Computed values

formula, symmetry, system, method, remark, A_iso(¹⁷⁷Hf) [MHz], ¹⁷⁷Hf anisotropic hyperfine parameter b (A∥ = a + 2b) [MHz]
monoclinic HfO2, P21/c, "Ti on Hf's site, charge -1, spin 1/2, about C1 symmetry, nucleus: Hf with 7 O at 2.07 to 2.26 Å, 3.42 Å from the atom with the most spin", DD-PBE0 on HSE06 geometries, hardly checked against measurements for such a metal; the isotropic part lacks core polarization, 4.84, -0.13
HfZrO4, Pc, "N on O's site next to a vacancy of O, polar orthorhombic phase, Hf and Zr in alternate (001) planes, charge 0, spin 1/2, on the O site with 1 Hf and 2 Zr at a mean 2.11 Å and the O site with 2 Hf and 2 Zr at a mean 2.19 Å, about C1 symmetry, nucleus: Hf with 6 O at 2.06 to 2.27 Å and 1 N at 2.15 Å, 6.1 Å from the atom with the most spin", DD-PBE0 on HSE06 geometries, the isotropic part lacks core polarization, 25.7, 0.91